DFT results

formula	case	theory	remark	migration energy barrier to a distance of 10 Å, referenced to the lowest site [eV]
Ni interstitial in a-CaMgSi2O6	charge +1, mean over cells	DD-PBE0 on r2SCAN geometries	not checked against measurements; a learned potential made the glass	1.31
Cu interstitial in a-LaAlO3	charge +1, mean over cells	r2SCAN+rVV10 on r2SCAN geometries	not checked against measurements; a learned potential made the glass	1.72
Cd interstitial in a-SiO2	charge 0, mean over cells	r2SCAN+rVV10 on r2SCAN geometries	not checked against measurements; a learned potential made the glass	1.35
interstitial Sb atom in porous organosilicate glass (SiCOH) with two methyls per three Si atoms	charge 0, mean over cells	PBEsol on r2SCAN geometries	not checked against measurements; the glass is a bond-switching model; charge or spin leaves the guest in some cells; a saddle is unconfirmed	2.30
an extra K atom in amorphous TiO2	charge +1, mean over cells	PBEsol on r2SCAN geometries	not checked against measurements; a learned potential made the glass; a lower path may be missing	2.94
single Al atom inserted into an amorphous SiN:H network with 20 at.% H	charge +1, mean over cells	HSE06 on r2SCAN geometries	not checked against measurements; the glass is a bond-switching model; may be too low, as a lower state was found; a lower path may be missing; the guest binds to a flaw of the glass in some cells	3.61
Sn interstitial in a-SiO2	charge +1, mean over cells	HSE06 on r2SCAN geometries	the same calculation in r2SCAN missed its lab check; a learned potential made the glass	0.81
interstitial indium impurity in amorphous hydrogenated silicon-rich nitride (SiN:H, 13% H)	charge +1, mean over cells	r2SCAN+rVV10 on r2SCAN geometries	not checked against measurements; the glass is a bond-switching model; an electronic state is unsure; a lower path may be missing	3.31
an extra Bi atom in amorphous Al2O3	charge +1, mean over cells	HSE06 on r2SCAN geometries	not checked against measurements; a learned potential made the glass; a lower path may be missing	4.49
Cu interstitial in a-Nb2O5	charge +1, mean over cells	r2SCAN+rVV10 on r2SCAN geometries	not checked against measurements; a learned potential made the glass	0.78
single Zn atom inserted into an amorphous SiN:H network with 20 at.% H	charge 0, mean over cells	DD-PBE0 on r2SCAN geometries	not checked against measurements; the glass is a bond-switching model; a lower path may be missing; the guest binds to a flaw of the glass in some cells	2.44
Mo_i in a-SiBCN:H (8% H)	charge +1, mean over cells	HSE06 on r2SCAN geometries	not checked against measurements; the glass is a bond-switching model; an electronic state is unsure; the guest binds to a flaw of the glass in some cells; may be too low, as a lower state was found; a lower path may be missing	3.89
Ag interstitial in a-Na2Si2O5	charge +1, mean over cells	DD-PBE0 on r2SCAN geometries	not checked against measurements; a learned potential made the glass	1.10
K interstitial in a-Ga2O3	charge +1, mean over cells	PBEsol on r2SCAN geometries	not checked against measurements; a learned potential made the glass; a lower path may be missing	3.11
extra Mo atom in H-free amorphous silicon oxycarbide with 9% C	charge +1, mean over cells	r2SCAN+rVV10 on r2SCAN geometries	not checked against measurements; the glass is a bond-switching model; a lower path may be missing	2.21
an extra Na atom in amorphous Zn2SiO4	charge +1, mean over cells	r2SCAN+rVV10 on r2SCAN geometries	not checked against measurements; a learned potential made the glass; may be too low, as a lower state was found	1.94
Be interstitial in a-InGaZnO4	charge +2, mean over cells	DFT-r2SCAN	not checked against measurements; a learned potential made the glass; a lower path may be missing	2.53
Mo_i in a-SiOCN:H (11% H)	charge +1, mean over cells	r2SCAN+rVV10 on r2SCAN geometries	not checked against measurements; the glass is a bond-switching model; an electronic state is unsure; a lower path may be missing	2.04
Al interstitial in a-WO3	charge +3, mean over cells	DD-PBE0 on r2SCAN geometries	not checked against measurements; a learned potential made the glass; a lower path may be missing	2.98
an extra La atom in hydrogenated amorphous silicon carbonitride (SiCN:H) with 39% H	charge +1, mean over cells	PBEsol on r2SCAN geometries	not checked against measurements; the glass is a bond-switching model; a lower path may be missing	3.85
one excess Sc atom in hydrogenated a-SiCN at 39 at.% H	charge +1, mean over cells	DFT-r2SCAN	not checked against measurements; the glass is a bond-switching model; an electronic state is unsure	4.05
Cu interstitial in a-Ta3N5	charge +2, mean over cells	PBEsol on r2SCAN geometries	not checked against measurements; a learned potential made the glass; charge or spin leaves the guest in some cells	1.53
K interstitial in a-Na2Si2O5	charge +1, mean over cells	HSE06 on r2SCAN geometries	not checked against measurements; a learned potential made the glass	1.08
interstitial Mo atom in porous organosilicate glass (SiCOH) with two methyls per three Si atoms	charge 0, mean over cells	DFT-r2SCAN	not checked against measurements; the glass is a bond-switching model; a saddle is unconfirmed	2.53